Simulation summary

Task: estimate the r2SCAN+rVV10//rev-vdW-DF2 result for SiH3Cl* → SiH2Cl* + H* on Br-precovered, Si-terminated TaSi2(10-12) (7.9 Br/nm²) (1.53 nm² cell) (remark: not checked against measurements; the surface itself rearranges; an adsorbed state may be short-lived; the layer rearranges into a higher form than its reference, and a lower one may exist; the layer has a lower arrangement that the search missed; may include a further rebuilding of the surface).
Answer: reaction energy (each species adsorbed separately) 0.10 eV

Task: estimate the optB88-vdW//rev-vdW-DF2 result for CH2CN(a) → CHCN(a) + H(a) on CoSi2(110)-Co/Si (remark: not checked against measurements).
Answer: reaction energy (each species adsorbed separately) 0.36 eV

Q: What does rev-vdW-DF2 give for the reaction CF3C(O)O* → CF3CO* + O* on Rh(100) (remark: not checked against measurements)?
A: The reaction energy (each species adsorbed separately) is -0.25 eV.

Q: What does HSE06-D3(BJ)//r2SCAN+rVV10 with a ωB97M-V cluster correction give for the etch step (*CH2)SiF3 + HF(g) + NH3(g) → *CH3 + NH3(g) + SiF4(g) (HF breaking the last Si-C back bond, with NH3 as the proton's relay) on hydroxylated α-cristobalite SiO2(101) (4.9 OH/nm², single silanols) (1.63 nm² cell) (remark: not checked against measurements)?
A: The reaction energy (from the separated reactants to the separated products) is -0.97 eV, the reaction energy (from the separated reactants to the adsorbed products, before desorption) is -1.63 eV and the desorption energy of both gaseous products is 0.65 eV.

Task: estimate the rev-vdW-DF2 result for the reaction Ru(cymene)(chd)* → Ru(cymene)* + chd* on Ru(10-11) (chd: 1,3-cyclohexadiene, cymene: p-cymene) (remark: this method puts whole depositions too far uphill).
Answer: reaction energy (each species adsorbed separately) -3.32 eV

Task: estimate the rev-vdW-DF2 on r2SCAN+rVV10 geometries result for the reaction Si-CH3 + CH3OH → Si-OCH3 + CH4 of one molecule with one Si-CH3 bond in porous organosilicate glass (SiCOH) with a CH3:Si ratio of 2:3 (Si27C18O45H54 model) (at one 1.84 Å bond picked for a low transition state, with the attacked Si bonded to 3 O and 1 C, and the leaving C to 3 H and 1 Si at angles of 110°, 111° and 111° to the bond) (remark: the same calculation in r2SCAN+rVV10 missed its lab check on reaction energies; the glass is a bond-switching model).
Answer: reaction energy (from the free gas and the empty glass, with the by-product removed to the gas, negative if favourable) -1.19 eV

Task: estimate the rev-vdW-DF2 result for the dissociation of adsorbed ZnF2 into adsorbed ZnF and F on Pt(111) (remark: this method puts whole depositions too far uphill).
Answer: reaction energy (each species adsorbed separately) 0.16 eV

Q: What does optB88-vdW//rev-vdW-DF2 give for the dissociation of adsorbed CF2 into adsorbed CF and F on Ir(100) (remark: not checked against measurements)?
A: The reaction energy (each species adsorbed separately) is -0.62 eV.

Task: estimate the r2SCAN+rVV10//rev-vdW-DF2 result for the reaction Al(N(CH3)2)2(Me-amd)* → Al(N(CH3)2)(Me-amd)* + N(CH3)2* on Al-terminated NiAl(100) (Me-amd: N,N'-dimethylacetamidinate) (remark: this method puts whole depositions too far uphill).
Answer: reaction energy (each species adsorbed separately) -0.23 eV

Task: estimate the rev-vdW-DF2//r2SCAN+rVV10 result for the reaction AsH2* → AsH* + H* (decomposition of an adsorbed fragment; the group's H moves to a surface Ge atom that is two bonds from its site, and its As atom bonds to a surface Ge atom that is two bonds from its site) at the two atoms of one dimer (Ge-AsH2 and Ge-H) on Si(001) 2×1 surface with the first layer replaced by Ge, without co-adsorbates (2.36 nm² cell) (remark: not checked against measurements; a bare dimer is flat rather than buckled in some state; a state with two lone dangling bonds may have a lower, spin-polarized form).
Answer: reaction energy 0.30 eV

Task: estimate the rev-vdW-DF2 result for the reaction Ni(iPr-dad)* → Ni* + iPr-dad* on Ni/Si-terminated NiSi(010) (axes b < a < c) (iPr-dad: 1,4-diisopropyl-1,4-diazabutadiene) (remark: this method puts whole depositions too far uphill; the surface itself rearranges).
Answer: reaction energy (each species adsorbed separately) -0.20 eV

Q: What does r2SCAN+rVV10//rev-vdW-DF2 give for bond scission in Ta(CH3O)4(NH2)* to give Ta(CH3O)4* and NH2* on the N-terminated ε-TaN(10-11) slab (remark: this method puts whole depositions too far uphill; a bond is so stretched that an adsorbate may be little more than its pieces)?
A: The reaction energy (each species adsorbed separately) is -1.38 eV.